DFT results

Within r2SCAN+rVV10, PrPt5 (space group P6/mmm) is found to have an area fraction of {0001} facets in the Wulff shape of 4.9 %.
Within r²SCAN, CaBi₂O₆ (calcium bismuth oxide) (space group P-31m, no. 162) is found to have an area fraction of {0001} facets in the Wulff shape of 14.8 %.
Within r²SCAN, barium cadmium tantalate (space group P-3m1, no. 164) is found to have an area fraction of {0001} facets in the Wulff shape of 0.0 %.
Within r2SCAN+rVV10, CeZn₅ intermetallic (space group P6/mmm, no. 191) is found to have an area fraction of {0001} facets in the Wulff shape of 5.7 %.
Within r2SCAN+rVV10, NiAs-type titanium monoarsenide is found to have an area fraction of {0001} facets in the Wulff shape of 0.0 %.
θ-TaN (space group P-6m2) was studied in r²SCAN, where its area fraction of {0001} facets in the Wulff shape equals 2 %.
NiAs-type ScTe (space group P63/mmc) was studied in r²SCAN, where its area fraction of {0001} facets in the Wulff shape equals 0.0 %.
Nb₃S₄ (niobium sulfide) (space group P6₃/m, no. 176) was studied in r2SCAN+rVV10, where its area fraction of {0001} facets in the Wulff shape equals 0.0 %.
Within r2SCAN+rVV10, Tb10Si3Sb3 (space group P-62m) is found to have an area fraction of {0001} facets in the Wulff shape of 2.8 %.
Within r2SCAN+rVV10, NiAs-type IrSb is found to have an area fraction of {0001} facets in the Wulff shape of 0.0 %.
Within r²SCAN, RbSc₂Cl₆ (rubidium scandium chloride) (space group C2/m, no. 12) is found to have an area fraction of {0001} facets in the Wulff shape of 5.2 %.